Relaxed structures from a DFT study of these cases:
- an N vacancy with added 2 H near the interface of pseudomorphic Al0.25Ga0.75N on GaN(0001)
- an N vacancy near the interface of pseudomorphic Al0.25Ga0.75N on GaN(0001)

They can include metastable forms and reference structures, such as a clean host or a free molecule. Learned potentials proposed many of the starting structures, and made any amorphous part.

A periodic cell (Al20Ga140H2N159, charge +3), relaxed in r2SCAN:
321
Lattice="12.7344 0 0 0 11.0283 0 0 0 25.7721" pbc="T T T"
N 0.003 1.845 0.721
N 3.188 1.843 0.676
N 6.372 1.844 0.717
N 9.554 1.842 0.671
N 1.595 4.599 0.725
N 4.781 4.599 0.722
N 7.962 4.599 0.716
N 11.149 4.598 0.72
N 0.005 7.357 0.677
N 3.187 7.359 0.724
N 6.371 7.358 0.673
N 9.555 7.36 0.716
N 1.597 10.113 0.72
N 4.778 10.113 0.718
N 7.965 10.113 0.716
N 11.144 10.113 0.718
Ga 1.6 0.927 1.329
Ga 4.776 0.927 1.327
Ga 7.968 0.926 1.329
Ga 11.139 0.926 1.329
Ga 0.003 3.68 1.343
Ga 3.189 3.675 1.331
Ga 6.374 3.68 1.339
Ga 9.554 3.673 1.327
Ga 1.59 6.441 1.332
Ga 4.787 6.442 1.328
Ga 7.959 6.441 1.326
Ga 11.149 6.441 1.326
Ga 0.002 9.191 1.328
Ga 3.188 9.198 1.341
Ga 6.372 9.191 1.328
Ga 9.554 9.195 1.341
N 1.6 0.926 3.296
N 4.781 0.927 3.293
N 7.968 0.925 3.292
N 11.145 0.925 3.293
N 0.007 3.681 3.311
N 3.192 3.679 3.304
N 6.379 3.68 3.3
N 9.559 3.678 3.29
N 1.596 6.44 3.306
N 4.787 6.443 3.296
N 7.966 6.441 3.289
N 11.148 6.441 3.291
N 0.005 9.197 3.294
N 3.191 9.201 3.305
N 6.375 9.198 3.292
N 9.556 9.196 3.3
Ga 0.003 1.836 3.906
Ga 3.192 1.837 3.91
Ga 6.377 1.84 3.91
Ga 9.556 1.843 3.916
Ga 1.6 4.598 3.907
Ga 4.792 4.602 3.9
Ga 7.972 4.604 3.906
Ga 11.143 4.604 3.904
Ga 3.195 7.363 3.901
Ga 6.383 7.364 3.909
Ga 9.556 7.36 3.912
Ga 12.732 7.363 3.905
Ga 1.594 10.116 3.91
Ga 4.788 10.119 3.91
Ga 7.967 10.117 3.913
Ga 11.146 10.116 3.913
N 0.004 1.834 5.881
N 3.193 1.838 5.886
N 6.378 1.84 5.879
N 9.559 1.845 5.883
N 1.604 4.596 5.911
N 4.801 4.604 5.878
N 7.98 4.608 5.874
N 11.147 4.606 5.878
N 3.198 7.368 5.884
N 6.387 7.368 5.875
N 9.561 7.36 5.881
N 12.731 7.366 5.877
N 1.595 10.119 5.885
N 4.79 10.124 5.884
N 7.97 10.117 5.881
N 11.148 10.115 5.883
Ga 1.59 6.464 6.434
Ga 1.596 0.926 6.499
Ga 4.791 0.93 6.504
Ga 7.971 0.923 6.502
Ga 11.141 0.919 6.501
Ga 3.225 3.671 6.45
Ga 6.404 3.676 6.478
Ga 9.56 3.679 6.498
Ga 12.716 3.665 6.454
Ga 4.805 6.448 6.465
Ga 7.973 6.442 6.498
Ga 11.143 6.441 6.497
Ga -0.001 9.202 6.497
Ga 3.196 9.219 6.474
Ga 6.383 9.203 6.499
Ga 9.556 9.196 6.502
N 6.414 3.677 8.445
N 4.798 6.457 8.441
N 1.597 0.93 8.476
N 4.777 0.945 8.483
N 7.969 0.926 8.469
N 11.149 0.92 8.472
N 0.001 3.669 8.473
N 3.229 3.689 8.48
N 9.577 3.679 8.467
N 7.97 6.444 8.468
N 11.152 6.437 8.47
N 1.595 6.453 8.453
N 0.006 9.19 8.473
N 3.194 9.224 8.468
N 6.375 9.208 8.471
N 9.558 9.195 8.472
Ga 1.605 4.593 8.76
Ga 3.205 7.394 8.946
Ga 4.853 4.617 9.009
Ga 3.183 1.843 9.105
Ga 6.388 1.846 9.09
Ga 9.557 1.842 9.097
Ga 12.731 1.822 9.093
Ga 7.997 4.608 9.086
Ga 11.144 4.609 9.092
Ga 6.392 7.376 9.087
Ga 9.558 7.363 9.096
Ga 12.725 7.36 9.085
Ga 1.586 10.116 9.073
Ga 4.799 10.136 9.084
Ga 7.972 10.121 9.098
Ga 11.143 10.112 9.095
H 3.202 6.051 10.591
N 5.006 4.678 10.979
N 3.171 7.008 10.973
N 1.583 10.069 11.049
N 6.376 1.846 11.056
N 9.554 1.841 11.058
N 12.721 1.816 11.063
N 3.127 1.876 11.076
N 8.037 4.619 11.05
N 11.177 4.604 11.059
N 12.729 7.327 11.055
N 6.396 7.385 11.053
N 9.568 7.358 11.059
N 4.786 10.143 11.058
N 7.966 10.119 11.06
N 11.151 10.101 11.061
H 4.334 4.006 11.338
Ga 1.547 0.872 11.719
Ga 7.968 0.914 11.712
Ga 11.11 0.897 11.721
Ga 4.777 0.996 11.727
Ga 6.52 3.655 11.706
Ga 9.577 3.666 11.718
Ga 7.991 6.449 11.713
Ga 11.12 6.433 11.73
Ga 6.393 9.215 11.72
Ga 9.549 9.192 11.703
Ga 12.706 9.184 11.728
Ga 2.505 3.557 11.834
Ga 12.634 3.615 11.754
Ga 1.499 6.53 11.845
Ga 4.916 6.452 11.789
Ga 3.204 9.413 11.764
N 6.362 3.674 13.629
N 3.179 9.169 13.632
N 9.545 9.189 13.642
N 1.609 0.918 13.663
N 4.731 0.94 13.666
N 7.983 0.938 13.664
N 11.103 0.932 13.669
N 3.118 3.639 13.661
N 9.547 3.64 13.667
N 12.719 3.668 13.672
N 1.542 6.448 13.72
N 4.809 6.447 13.689
N 11.166 6.447 13.675
N 7.923 6.452 13.663
N 12.725 9.143 13.671
N 6.362 9.155 13.667
Al 3.17 1.817 14.3
Ga 6.369 1.836 14.305
Al 9.541 1.837 14.291
Ga 12.716 1.812 14.326
Ga 4.766 4.573 14.284
Ga 7.955 4.6 14.309
Ga 11.112 4.601 14.328
Ga 3.197 7.344 14.331
Al 6.383 7.36 14.307
Ga 9.539 7.358 14.31
Al 12.693 7.361 14.329
Ga 1.568 10.095 14.324
Ga 4.793 10.114 14.314
Ga 7.96 10.113 14.305
Ga 11.124 10.107 14.311
Ga 1.553 4.593 14.383
N 3.172 1.837 16.171
N 9.544 1.838 16.172
N 6.359 1.872 16.242
N 4.79 4.568 16.224
N 7.919 4.577 16.245
N 6.362 7.351 16.178
N 9.544 7.387 16.249
N 12.724 7.353 16.193
N 1.618 10.086 16.25
N 4.735 10.09 16.243
N 7.983 10.091 16.245
N 11.106 10.09 16.249
N 12.728 1.871 16.255
N 1.546 4.58 16.287
N 11.165 4.576 16.258
N 3.177 7.387 16.251
Ga 1.591 0.921 16.88
Ga 4.763 0.924 16.871
Ga 7.959 0.922 16.869
Ga 11.123 0.92 16.876
Ga 3.179 3.663 16.882
Al 6.358 3.674 16.857
Ga 9.537 3.664 16.875
Al 12.716 3.67 16.886
Ga 1.574 6.446 16.895
Ga 4.781 6.429 16.87
Ga 7.948 6.435 16.875
Ga 11.135 6.436 16.886
Al 3.18 9.191 16.873
Ga 6.364 9.183 16.874
Al 9.543 9.19 16.866
Ga 12.722 9.186 16.885
N 6.358 3.678 18.737
N 3.179 9.19 18.747
N 9.546 9.19 18.745
N 1.62 0.937 18.817
N 4.736 0.938 18.81
N 7.986 0.939 18.811
N 11.104 0.938 18.816
N 3.179 3.637 18.817
N 9.543 3.638 18.815
N 12.726 3.674 18.758
N 4.803 6.449 18.809
N 1.555 6.454 18.826
N 7.921 6.452 18.814
N 11.17 6.452 18.822
N 6.361 9.153 18.812
N 12.73 9.154 18.82
Al 3.179 1.837 19.431
Ga 6.362 1.847 19.428
Al 9.544 1.838 19.428
Ga 12.728 1.842 19.438
Ga 1.58 4.59 19.438
Ga 4.778 4.591 19.434
Ga 7.945 4.591 19.43
Ga 11.14 4.591 19.439
Ga 3.183 7.36 19.437
Al 6.363 7.352 19.426
Ga 9.544 7.361 19.434
Al 12.728 7.354 19.436
Ga 1.594 10.105 19.437
Ga 4.766 10.107 19.432
Ga 7.96 10.107 19.43
Ga 11.129 10.106 19.434
N 3.181 1.84 21.31
N 9.548 1.84 21.308
N 6.364 7.354 21.306
N 12.732 7.354 21.314
N 6.364 1.878 21.375
N 12.732 1.876 21.382
N 1.557 4.578 21.382
N 4.806 4.578 21.379
N 7.923 4.577 21.377
N 11.172 4.578 21.383
N 3.183 7.392 21.381
N 9.548 7.392 21.38
N 1.623 10.092 21.382
N 4.74 10.092 21.378
N 7.989 10.092 21.376
N 11.107 10.092 21.38
Ga 1.597 0.925 21.99
Ga 4.767 0.925 21.986
Ga 7.963 0.925 21.984
Ga 11.133 0.924 21.988
Ga 3.182 3.67 21.989
Al 6.365 3.678 21.986
Ga 9.547 3.669 21.987
Al 12.732 3.677 21.989
Ga 1.584 6.439 21.99
Ga 4.781 6.439 21.989
Ga 7.949 6.438 21.985
Ga 11.146 6.439 21.989
Al 3.183 9.192 21.989
Ga 6.365 9.184 21.985
Al 9.548 9.193 21.986
Ga 12.732 9.185 21.989
N 1.628 0.942 23.941
N 4.741 0.942 23.938
N 7.994 0.942 23.936
N 11.109 0.942 23.939
N 3.184 3.639 23.941
N 9.551 3.639 23.938
N 0.001 3.679 23.878
N 6.367 3.679 23.875
N 1.559 6.456 23.942
N 4.811 6.456 23.941
N 7.924 6.456 23.937
N 11.178 6.456 23.941
N 0.001 9.153 23.941
N 3.184 9.193 23.878
N 6.368 9.153 23.937
N 9.551 9.194 23.874
Ga 0.001 1.845 24.537
Al 3.185 1.841 24.546
Ga 6.369 1.845 24.534
Al 9.551 1.841 24.544
Ga 1.589 4.596 24.539
Ga 4.781 4.596 24.537
Ga 7.956 4.596 24.534
Ga 11.147 4.596 24.536
Al 0.001 7.356 24.547
Ga 3.185 7.36 24.538
Al 6.369 7.356 24.544
Ga 9.551 7.361 24.534
Ga 1.597 10.11 24.537
Ga 4.773 10.11 24.535
Ga 7.963 10.111 24.534
Ga 11.139 10.11 24.535

A periodic cell (Al20Ga140H2N159, charge +3), relaxed in r2SCAN:
321
Lattice="12.7344 0 0 0 11.0283 0 0 0 25.7721" pbc="T T T"
N 3.182 1.844 0.675
N 6.365 1.846 0.719
N 9.546 1.843 0.674
N 12.73 1.846 0.719
N 1.587 4.6 0.723
N 4.775 4.599 0.721
N 7.954 4.6 0.719
N 11.14 4.6 0.722
N 3.181 7.36 0.721
N 6.366 7.359 0.674
N 9.547 7.36 0.72
N 12.731 7.358 0.676
N 1.591 10.114 0.718
N 4.773 10.114 0.717
N 7.957 10.115 0.719
N 11.137 10.114 0.72
Ga 1.593 0.927 1.325
Ga 4.771 0.927 1.329
Ga 7.96 0.927 1.333
Ga 11.132 0.928 1.328
Ga 3.182 3.676 1.33
Ga 6.366 3.681 1.342
Ga 9.545 3.675 1.33
Ga 12.73 3.681 1.34
Ga 1.584 6.443 1.329
Ga 4.78 6.442 1.327
Ga 7.951 6.441 1.33
Ga 11.143 6.443 1.329
Ga 3.183 9.199 1.338
Ga 6.365 9.191 1.331
Ga 9.546 9.197 1.341
Ga 12.731 9.192 1.329
N 1.589 0.927 3.29
N 4.774 0.926 3.294
N 7.956 0.928 3.299
N 11.133 0.929 3.293
N 3.181 3.681 3.301
N 6.365 3.682 3.304
N 9.543 3.68 3.296
N 12.728 3.682 3.306
N 1.586 6.444 3.301
N 4.777 6.443 3.294
N 7.953 6.44 3.296
N 11.139 6.443 3.297
N 3.183 9.202 3.299
N 6.364 9.197 3.296
N 9.544 9.198 3.302
N 12.73 9.199 3.297
Ga 3.183 1.836 3.905
Ga 6.365 1.844 3.918
Ga 9.544 1.845 3.919
Ga 12.729 1.838 3.904
Ga 1.586 4.602 3.898
Ga 4.778 4.606 3.905
Ga 7.955 4.604 3.916
Ga 11.131 4.603 3.903
Ga 3.187 7.365 3.898
Ga 6.368 7.363 3.915
Ga 9.543 7.361 3.91
Ga 12.726 7.364 3.908
Ga 1.591 10.118 3.906
Ga 4.777 10.118 3.915
Ga 7.953 10.119 3.917
Ga 11.134 10.12 3.908
N 3.182 1.832 5.874
N 6.363 1.849 5.892
N 9.544 1.847 5.889
N 12.728 1.838 5.879
N 1.582 4.602 5.891
N 4.777 4.609 5.882
N 7.954 4.605 5.891
N 11.128 4.604 5.879
N 3.188 7.371 5.871
N 6.369 7.365 5.884
N 9.543 7.362 5.882
N 12.726 7.368 5.89
N 1.594 10.122 5.878
N 4.776 10.12 5.887
N 7.954 10.12 5.887
N 11.131 10.122 5.879
Ga 3.192 3.666 6.435
Ga 1.6 6.46 6.436
Ga 1.589 0.927 6.495
Ga 4.776 0.925 6.506
Ga 7.954 0.926 6.505
Ga 11.132 0.927 6.499
Ga 6.367 3.685 6.5
Ga 9.54 3.681 6.5
Ga 12.707 3.671 6.453
Ga 7.954 6.444 6.503
Ga 11.124 6.44 6.48
Ga 4.778 6.454 6.482
Ga 3.186 9.207 6.497
Ga 6.365 9.201 6.505
Ga 9.542 9.199 6.499
Ga 12.728 9.223 6.467
N 3.173 3.668 8.427
N 1.588 0.93 8.468
N 4.77 0.936 8.484
N 7.953 0.93 8.478
N 11.138 0.931 8.473
N 6.35 3.696 8.494
N 9.548 3.685 8.477
N 12.712 3.676 8.468
N 7.959 6.441 8.477
N 11.142 6.445 8.464
N 1.599 6.454 8.455
N 4.77 6.457 8.454
N 3.182 9.201 8.475
N 6.361 9.199 8.476
N 9.547 9.197 8.473
N 12.733 9.235 8.452
Ga 1.584 4.596 8.804
Ga 12.73 7.412 8.932
Ga 4.743 4.626 9.01
Ga 3.174 1.839 9.097
Ga 6.366 1.85 9.09
Ga 9.545 1.843 9.094
Ga 12.73 1.829 9.097
Ga 7.958 4.608 9.085
Ga 11.125 4.609 9.083
Ga 3.198 7.372 9.09
Ga 6.369 7.364 9.092
Ga 9.545 7.363 9.095
Ga 1.599 10.126 9.082
Ga 4.778 10.124 9.102
Ga 7.951 10.115 9.093
Ga 11.127 10.125 9.083
H 12.674 6.19 10.603
N 4.484 4.658 10.975
N 0.038 7.137 11.002
N 0.007 1.838 11.062
N 6.377 1.837 11.069
N 9.557 1.832 11.061
N 3.146 1.893 11.059
N 8.043 4.615 11.062
N 11.212 4.615 11.064
N 3.203 7.341 11.06
N 6.363 7.343 11.056
N 9.545 7.352 11.065
N 1.587 10.086 11.051
N 4.768 10.14 11.068
N 7.955 10.092 11.058
N 11.146 10.092 11.052
H 4.981 3.809 11.242
Ga 1.594 0.912 11.712
Ga 7.987 0.867 11.717
Ga 11.139 0.919 11.716
Ga 4.751 0.954 11.727
Ga 0.027 3.65 11.739
Ga 2.863 3.732 11.708
Ga 9.643 3.656 11.718
Ga 4.798 6.453 11.736
Ga 7.95 6.453 11.729
Ga 3.197 9.203 11.709
Ga 6.356 9.195 11.714
Ga 9.54 9.186 11.709
Ga 12.73 9.3 11.742
Ga 1.708 6.447 11.814
Ga 11.031 6.417 11.807
Ga 6.772 3.505 11.854
N 3.153 3.647 13.646
N 0 9.127 13.643
N 3.185 9.18 13.641
N 9.55 9.187 13.644
N 1.619 0.922 13.658
N 4.739 0.944 13.669
N 7.99 0.934 13.665
N 11.116 0.928 13.663
N 9.562 3.638 13.665
N 0.007 3.674 13.659
N 6.392 3.671 13.674
N 1.57 6.441 13.704
N 4.812 6.441 13.666
N 11.164 6.447 13.705
N 7.932 6.451 13.674
N 6.364 9.151 13.665
Ga 0.002 1.82 14.312
Al 3.175 1.836 14.282
Ga 6.364 1.807 14.333
Al 9.553 1.83 14.293
Ga 4.761 4.588 14.286
Ga 7.99 4.616 14.345
Ga 11.145 4.583 14.334
Al 12.728 7.344 14.308
Ga 3.209 7.36 14.333
Al 6.372 7.354 14.296
Ga 9.537 7.366 14.334
Ga 1.603 10.1 14.309
Ga 4.777 10.11 14.303
Ga 7.955 10.103 14.308
Ga 11.131 10.104 14.309
Ga 1.588 4.582 14.357
N 3.18 1.84 16.163
N 9.552 1.836 16.171
N 0.001 1.872 16.246
N 4.806 4.569 16.226
N 6.368 7.349 16.174
N 0.002 7.35 16.177
N 1.621 10.086 16.242
N 4.743 10.091 16.242
N 7.99 10.089 16.246
N 11.115 10.086 16.243
N 6.368 1.869 16.256
N 1.56 4.577 16.274
N 7.935 4.577 16.264
N 11.176 4.573 16.26
N 3.188 7.385 16.257
N 9.55 7.388 16.261
Ga 1.599 0.921 16.87
Ga 4.762 0.92 16.872
Ga 7.969 0.918 16.876
Ga 11.136 0.92 16.872
Al -0.001 3.669 16.88
Ga 3.189 3.662 16.877
Al 6.366 3.673 16.865
Ga 9.554 3.66 16.885
Ga 1.586 6.439 16.886
Ga 4.788 6.429 16.872
Ga 7.95 6.441 16.886
Ga 11.149 6.436 16.882
Ga 0 9.182 16.877
Al 3.186 9.191 16.868
Ga 6.365 9.182 16.871
Al 9.55 9.192 16.87
N 6.365 3.677 18.742
N 3.183 9.19 18.744
N 9.551 9.192 18.747
N 1.625 0.937 18.81
N 4.74 0.938 18.811
N 7.992 0.938 18.814
N 11.109 0.937 18.812
N 3.185 3.638 18.814
N 9.551 3.637 18.82
N -0.001 3.674 18.754
N 4.809 6.449 18.811
N 1.559 6.453 18.82
N 7.925 6.453 18.821
N 11.176 6.452 18.819
N -0.001 9.152 18.815
N 6.365 9.152 18.812
Ga 0 1.842 19.434
Al 3.183 1.837 19.429
Ga 6.366 1.845 19.429
Al 9.551 1.836 19.431
Ga 1.586 4.59 19.435
Ga 4.782 4.591 19.435
Ga 7.951 4.591 19.434
Ga 11.148 4.591 19.438
Al 0 7.353 19.433
Ga 3.185 7.36 19.433
Al 6.365 7.353 19.43
Ga 9.551 7.361 19.435
Ga 1.598 10.106 19.432
Ga 4.769 10.106 19.431
Ga 7.963 10.106 19.432
Ga 11.136 10.106 19.434
N 3.182 1.84 21.309
N 9.55 1.839 21.311
N -0.001 7.354 21.312
N 6.365 7.354 21.309
N -0.001 1.877 21.38
N 6.366 1.878 21.376
N 1.558 4.578 21.38
N 4.807 4.578 21.38
N 7.925 4.577 21.379
N 11.174 4.578 21.383
N 3.183 7.392 21.379
N 9.55 7.392 21.381
N 1.623 10.092 21.378
N 4.741 10.092 21.377
N 7.99 10.092 21.378
N 11.109 10.092 21.379
Ga 1.598 0.925 21.988
Ga 4.767 0.925 21.985
Ga 7.964 0.925 21.986
Ga 11.134 0.924 21.988
Al -0.001 3.678 21.988
Ga 3.182 3.67 21.988
Al 6.366 3.678 21.987
Ga 9.549 3.67 21.988
Ga 1.584 6.439 21.988
Ga 4.781 6.439 21.988
Ga 7.95 6.439 21.986
Ga 11.148 6.439 21.989
Al 3.183 9.192 21.986
Ga 6.365 9.185 21.986
Al 9.549 9.193 21.987
Ga 12.733 9.185 21.988
N 1.625 0.943 23.94
N 4.739 0.943 23.938
N 7.991 0.943 23.938
N 11.105 0.943 23.94
N 3.181 3.64 23.94
N 9.548 3.64 23.94
N 6.365 3.68 23.876
N 12.732 3.68 23.878
N 1.555 6.457 23.941
N 4.808 6.457 23.94
N 7.922 6.457 23.938
N 11.175 6.457 23.941
N 3.182 9.194 23.876
N 6.365 9.154 23.938
N 9.548 9.194 23.876
N 12.732 9.154 23.94
Al 3.182 1.842 24.546
Ga 6.366 1.846 24.536
Al 9.547 1.842 24.545
Ga 12.732 1.846 24.535
Ga 1.586 4.597 24.537
Ga 4.778 4.596 24.537
Ga 7.953 4.597 24.536
Ga 11.143 4.597 24.537
Ga 3.182 7.361 24.536
Al 6.366 7.357 24.545
Ga 9.548 7.361 24.536
Al 12.732 7.356 24.546
Ga 1.593 10.111 24.535
Ga 4.77 10.111 24.534
Ga 7.96 10.112 24.536
Ga 11.136 10.111 24.536

A periodic cell (Al20Ga140H2N159, charge +3), relaxed in r2SCAN:
321
Lattice="12.7344 0 0 0 11.0283 0 0 0 25.7721" pbc="T T T"
N 3.18 1.837 0.673
N 6.362 1.839 0.718
N 9.542 1.836 0.67
N 12.728 1.839 0.715
N 1.586 4.596 0.727
N 4.774 4.592 0.718
N 7.949 4.593 0.715
N 11.136 4.595 0.724
N 3.177 7.352 0.724
N 6.363 7.354 0.67
N 9.546 7.351 0.724
N 12.728 7.351 0.684
N 1.586 10.107 0.724
N 4.771 10.109 0.716
N 7.953 10.109 0.716
N 11.136 10.107 0.723
Ga 1.591 0.925 1.321
Ga 4.768 0.921 1.328
Ga 7.956 0.921 1.329
Ga 11.128 0.924 1.321
Ga 3.183 3.668 1.324
Ga 6.363 3.673 1.339
Ga 9.538 3.667 1.323
Ga 12.727 3.673 1.331
Ga 1.581 6.438 1.332
Ga 4.78 6.434 1.321
Ga 7.944 6.432 1.323
Ga 11.14 6.436 1.332
Ga 3.184 9.193 1.331
Ga 6.362 9.184 1.328
Ga 9.54 9.191 1.333
Ga 12.727 9.184 1.332
N 1.587 0.927 3.288
N 4.77 0.92 3.295
N 7.95 0.92 3.296
N 11.128 0.927 3.286
N 3.183 3.674 3.294
N 6.362 3.673 3.301
N 9.535 3.671 3.288
N 12.725 3.671 3.294
N 1.58 6.44 3.32
N 4.777 6.434 3.285
N 7.944 6.43 3.288
N 11.137 6.436 3.317
N 3.186 9.196 3.292
N 6.361 9.188 3.295
N 9.536 9.194 3.292
N 12.726 9.188 3.316
Ga 3.183 1.835 3.908
Ga 6.361 1.838 3.919
Ga 9.536 1.838 3.917
Ga 12.723 1.831 3.901
Ga 1.585 4.581 3.882
Ga 4.778 4.599 3.903
Ga 7.949 4.595 3.915
Ga 11.126 4.579 3.888
Ga 3.198 7.362 3.887
Ga 6.363 7.354 3.916
Ga 9.524 7.36 3.893
Ga 12.722 7.356 3.918
Ga 1.6 10.118 3.888
Ga 4.777 10.113 3.915
Ga 7.947 10.113 3.916
Ga 11.118 10.121 3.892
N 3.182 1.838 5.884
N 6.357 1.839 5.892
N 9.532 1.837 5.886
N 12.72 1.833 5.877
N 1.583 4.574 5.865
N 4.78 4.606 5.874
N 7.949 4.596 5.886
N 11.122 4.564 5.859
N 3.208 7.369 5.858
N 6.362 7.358 5.883
N 9.513 7.364 5.859
N 1.611 10.128 5.855
N 4.774 10.113 5.888
N 7.95 10.112 5.885
N 11.108 10.131 5.859
N 12.72 7.359 5.993
Ga 3.202 3.676 6.45
Ga 1.661 6.41 6.384
Ga 11.042 6.384 6.416
Ga 12.726 9.3 6.414
Ga 1.583 0.929 6.486
Ga 4.774 0.917 6.506
Ga 7.945 0.915 6.511
Ga 11.118 0.93 6.506
Ga 6.362 3.675 6.511
Ga 9.523 3.663 6.51
Ga 12.711 3.663 6.468
Ga 4.786 6.437 6.505
Ga 7.937 6.431 6.509
Ga 3.188 9.2 6.502
Ga 6.365 9.192 6.508
Ga 9.534 9.194 6.504
Ga 12.706 7.372 8.346
N 3.181 3.704 8.435
N 1.616 6.438 8.422
N 11.096 6.409 8.416
N 12.732 9.245 8.416
N 1.567 0.916 8.454
N 4.747 0.927 8.493
N 7.947 0.916 8.481
N 11.132 0.918 8.473
N 6.351 3.672 8.487
N 9.545 3.676 8.478
N 12.72 3.677 8.477
N 4.767 6.438 8.471
N 7.956 6.428 8.473
N 3.177 9.19 8.475
N 6.363 9.191 8.476
N 9.55 9.186 8.473
Ga 1.582 4.603 8.886
Ga 3.14 1.861 9.01
Ga 6.356 1.831 9.099
Ga 9.54 1.836 9.1
Ga 12.719 1.823 9.099
Ga 4.775 4.61 9.108
Ga 7.948 4.591 9.11
Ga 11.123 4.595 9.104
Ga 6.368 7.35 9.096
Ga 3.196 7.364 9.112
Ga 9.536 7.355 9.11
Ga 1.597 10.112 9.103
Ga 4.776 10.108 9.092
Ga 7.955 10.107 9.107
Ga 11.129 10.109 9.107
H 0.069 7.269 10.291
N 2.969 2.071 10.967
N 0.01 1.844 11.062
N 6.37 1.816 11.075
N 9.57 1.832 11.057
N 4.718 4.592 11.068
N 7.939 4.57 11.071
N 11.147 4.599 11.064
N 3.178 7.329 11.069
N 6.381 7.316 11.052
N 9.562 7.331 11.067
N 4.791 10.038 11.063
N 1.604 10.118 11.065
N 7.968 10.097 11.071
N 11.169 10.091 11.065
H 3.954 2.038 11.228
N 0.041 7.3 11.299
Ga 1.577 0.911 11.741
Ga 8.019 0.904 11.722
Ga 11.14 0.9 11.723
Ga 6.33 3.67 11.723
Ga 9.525 3.657 11.725
Ga 2.992 3.925 11.716
Ga 4.794 6.433 11.721
Ga 7.965 6.406 11.721
Ga 6.418 9.111 11.722
Ga 3.172 9.168 11.729
Ga 9.565 9.173 11.713
Ga 12.636 3.623 11.764
Ga 1.672 6.354 11.801
Ga 11.098 6.405 11.781
Ga 0.019 9.224 11.769
Ga 5.121 0.652 11.88
N 3.157 3.652 13.648
N 9.557 9.182 13.649
N 1.632 0.928 13.668
N 4.762 0.911 13.699
N 7.994 0.93 13.671
N 11.12 0.929 13.668
N 9.55 3.632 13.671
N 0 3.673 13.662
N 6.356 3.668 13.653
N 1.572 6.429 13.72
N 4.808 6.446 13.669
N 7.931 6.442 13.67
N 11.167 6.44 13.706
N 6.371 9.143 13.672
N 0.008 9.153 13.697
N 3.183 9.176 13.658
Ga 0.003 1.818 14.322
Al 3.182 1.843 14.274
Al 9.558 1.831 14.297
Ga 6.397 1.85 14.34
Ga 4.769 4.594 14.305
Ga 7.955 4.59 14.309
Ga 11.125 4.591 14.335
Ga 3.199 7.342 14.334
Al 6.374 7.337 14.298
Ga 9.542 7.35 14.324
Al 12.731 7.346 14.315
Ga 1.6 10.1 14.33
Ga 7.967 10.099 14.312
Ga 11.14 10.102 14.321
Ga 1.586 4.583 14.362
Ga 4.774 10.059 14.351
N 3.19 1.836 16.157
N 9.553 1.831 16.177
N 4.801 4.57 16.246
N 7.927 4.57 16.249
N 0.002 7.346 16.189
N 6.367 7.344 16.178
N 0.003 1.867 16.253
N 6.371 1.868 16.263
N 1.556 4.566 16.28
N 11.173 4.567 16.264
N 3.185 7.381 16.266
N 9.549 7.382 16.261
N 1.627 10.088 16.262
N 4.746 10.079 16.27
N 7.991 10.084 16.252
N 11.112 10.086 16.258
Ga 1.606 0.92 16.875
Ga 4.768 0.918 16.875
Ga 7.972 0.913 16.879
Ga 11.136 0.916 16.878
Ga 3.188 3.659 16.881
Al 6.365 3.675 16.869
Ga 9.545 3.659 16.878
Al 12.729 3.666 16.884
Ga 1.584 6.433 16.888
Ga 4.785 6.429 16.879
Ga 7.952 6.429 16.877
Ga 11.147 6.432 16.881
Ga 0 9.179 16.881
Al 3.182 9.181 16.884
Ga 6.375 9.17 16.882
Al 9.551 9.184 16.872
N 6.364 3.672 18.748
N 1.626 0.935 18.817
N 4.74 0.933 18.815
N 7.992 0.932 18.819
N 11.11 0.933 18.819
N 3.183 3.631 18.82
N 9.548 3.632 18.819
N 12.731 3.669 18.759
N 1.558 6.447 18.827
N 4.807 6.446 18.82
N 7.924 6.446 18.819
N 11.174 6.447 18.822
N -0.001 9.148 18.822
N 6.367 9.146 18.822
N 3.182 9.184 18.759
N 9.55 9.185 18.752
Ga -0.001 1.838 19.437
Al 3.183 1.833 19.433
Ga 6.366 1.841 19.429
Al 9.55 1.833 19.431
Ga 1.584 4.585 19.436
Ga 4.78 4.586 19.435
Ga 7.95 4.586 19.433
Ga 11.145 4.587 19.436
Al 6.366 7.346 19.432
Al 12.732 7.348 19.434
Ga 3.183 7.353 19.438
Ga 9.549 7.354 19.434
Ga 1.596 10.102 19.436
Ga 4.769 10.101 19.434
Ga 7.965 10.1 19.435
Ga 11.135 10.1 19.434
N 3.181 1.834 21.314
N 9.549 1.834 21.312
N 6.364 7.348 21.313
N 12.732 7.349 21.316
N 6.364 1.872 21.378
N 12.732 1.871 21.385
N 1.556 4.572 21.385
N 4.805 4.572 21.383
N 7.923 4.572 21.381
N 11.172 4.573 21.385
N 3.181 7.386 21.386
N 9.548 7.386 21.383
N 1.621 10.087 21.384
N 4.74 10.087 21.382
N 7.99 10.086 21.382
N 11.107 10.086 21.383
Ga 1.596 0.919 21.988
Ga 4.767 0.919 21.985
Ga 7.962 0.919 21.984
Ga 11.133 0.918 21.986
Ga 3.18 3.665 21.988
Al 6.364 3.672 21.985
Ga 9.547 3.665 21.986
Al 12.731 3.673 21.989
Ga 1.582 6.433 21.989
Ga 4.779 6.433 21.988
Ga 7.95 6.433 21.986
Ga 11.146 6.434 21.988
Al 3.181 9.187 21.988
Ga 6.365 9.179 21.985
Al 9.548 9.186 21.988
Ga 12.731 9.179 21.988
N 1.623 0.936 23.942
N 4.737 0.937 23.939
N 7.989 0.937 23.937
N 11.103 0.935 23.941
N 3.179 3.634 23.942
N 9.547 3.634 23.941
N 6.363 3.673 23.875
N 12.73 3.675 23.881
N 1.552 6.451 23.945
N 4.805 6.451 23.942
N 7.921 6.451 23.94
N 11.173 6.452 23.944
N 6.363 9.148 23.938
N 12.73 9.147 23.944
N 3.179 9.188 23.88
N 9.547 9.187 23.88
Al 3.181 1.836 24.543
Ga 6.363 1.84 24.533
Al 9.545 1.835 24.541
Ga 12.729 1.839 24.53
Ga 1.585 4.592 24.537
Ga 4.776 4.59 24.533
Ga 7.95 4.59 24.531
Ga 11.14 4.592 24.535
Ga 3.179 7.354 24.535
Al 6.364 7.351 24.541
Ga 9.546 7.353 24.536
Al 12.73 7.35 24.548
Ga 1.59 10.104 24.536
Ga 4.769 10.106 24.531
Ga 7.957 10.106 24.532
Ga 11.135 10.104 24.535
